{"formula": "ordered Ga0.625Al0.375N", "sg": "Cm", "case": "+2.4% biaxial strain in the (001) plane", "xc": "LDA", "directionally averaged hole effective mass (harmonic mean) [m_e]": 0.488}
{"formula": "ordered W0.5Mo0.5S1.5Se0.5", "sg": "P3m1", "case": "+1% biaxial strain in the (0001) plane", "xc": "GFN1-xTB (tight binding)", "directionally averaged hole effective mass (harmonic mean) [m_e]": 0.626, "energy relative to the unstrained structure [meV atom⁻¹]": 2.218, "direction-averaged in-plane stress σip (positive for tension) [GPa]": 1.964}